Calculated properties

Q: What does r2SCAN+rVV10 give for Sr2YNbO6 in P21/c?
A: The bulk modulus B0 is 151 GPa.

Task: estimate the r2SCAN+U result for Mn₂V₃O₈ in P31c, no. 159.
Answer: bulk modulus B0 140 GPa

Q: What does r2SCAN+rVV10 give for NdYBr₃ in C2/m, no. 12?
A: The bulk modulus B0 is 26 GPa.

Task: estimate the DFT (r2SCAN) result for Sr₃MgZn₃ in Cmcm, no. 63.
Answer: bulk modulus B0 28 GPa

Task: estimate the r2SCAN+rVV10 result for CuZnGaSe3 in C2221.
Answer: bulk modulus B0 71 GPa

Task: estimate the DFT (r2SCAN) result for ZrCu₂Zn in Fm3̄m, no. 225.
Answer: bulk modulus B0 137 GPa

Q: What does DFT (r2SCAN) give for layered lithium niobite?
A: The bulk modulus B0 is 167 GPa.

Task: estimate the DFT (r2SCAN) result for Ca₂PCl in R3̄m, no. 166.
Answer: bulk modulus B0 39 GPa

Task: estimate the DFT (r2SCAN) result for Hf₂Zr₂C₃ in C2/c, no. 15.
Answer: bulk modulus B0 183 GPa

Task: estimate the DFT (r2SCAN) result for MgMo₂O₄ in I4̄m2, no. 119.
Answer: bulk modulus B0 160 GPa

Task: estimate the r2SCAN+rVV10 result for Ag₂ZnSiTe₄ in I4̄, no. 82.
Answer: bulk modulus B0 50 GPa

Q: What does DFT (r2SCAN) give for Zr₈C₅ in R3̄m, no. 166?
A: The bulk modulus B0 is 159 GPa.